Simulation summary

orthorhombic Ir2S3 [#60], point defect Li_{i}, in the growth that favours it most
functional: r²SCAN with HSE06 band edges
formation energy with Fermi level at valence band top (charge +1): 1.20 eV
formation energy with Fermi level at valence band top (charge 0): 2.93 eV

orthorhombic Zn2BaSi2O7 [#63], point defect Li_{Zn}, in the growth that favours it most
functional: r²SCAN with HSE06 band edges
remark: further charges may be stable
formation energy with Fermi level at valence band top (charge 0): 1.74 eV
formation energy with Fermi level at valence band top (charge -1): 3.19 eV

rhombohedral ordered ZnSe0.5S0.5 [#160], point defect Al_{Zn}, site 3a at 0 0 0, in the growth that favours it most
functional: r²SCAN with HSE06 band edges
formation energy with Fermi level at valence band top (charge +1): -1.49 eV
formation energy with Fermi level at valence band top (charge 0): 1.10 eV
formation energy with Fermi level at valence band top (charge -1): 4.35 eV

zinc-blende Ge0.5Si0.5 [#216], point defect B_{Si}, in the growth that favours it most
functional: r²SCAN with HSE06 band edges
formation energy with Fermi level at valence band top (charge 0): 1.32 eV
formation energy with Fermi level at valence band top (charge -1): 1.36 eV

cubic Zn4P6N12S [#217], point defect V_{N}, in equilibrium with the phases into which the crystal would decompose
functional: r²SCAN with HSE06 band edges
remark: further charges may be stable
formation energy with Fermi level at valence band top (charge +3): -0.64 eV
formation energy with Fermi level at valence band top (charge +1): 0.04 eV
formation energy with Fermi level at valence band top (charge 0): 3.14 eV
formation energy with Fermi level at valence band top (charge -1): 6.19 eV
formation energy with Fermi level at valence band top (charge -2): 11.63 eV
formation energy with Fermi level at valence band top (charge -3): 17.39 eV

triclinic Ti2O9P2 [#2], point defect Ga_{Ti}, site 2i at 0.14 0.38 0.31, in the growth that favours it most
functional: r²SCAN with HSE06 band edges
remark: further charges may be stable
formation energy with Fermi level at valence band top (charge +1): 1.55 eV
formation energy with Fermi level at valence band top (charge 0): 1.29 eV
formation energy with Fermi level at valence band top (charge -1): 2.97 eV

orthorhombic TaAgS3 [#63], point defect S_{i}, in the growth that favours it most
functional: r²SCAN with HSE06 band edges
remark: further charges may be stable
formation energy with Fermi level at valence band top (charge 0): 1.59 eV

Ba2Ge2Te5 [Pna21], Ba vacancy, site 4a at 0.18 0.06 0.48, in the growth that favours it most
functional: r²SCAN+rVV10 with HSE06 band edges
remark: further charges may be stable
formation energy with Fermi level at valence band top (charge -1): 1.79 eV
formation energy with Fermi level at valence band top (charge -2): 2.42 eV